With DFT (r2SCAN), we obtain for monoclinic Rh3Bi2Se2 (C2/m) a magnetic moment of 0.0 μB per atom.
Calculations on monoclinic potassium tetrafluoropalladate(II) (C2/m) with r²SCANh yield a volume of 17 Å³ per atom.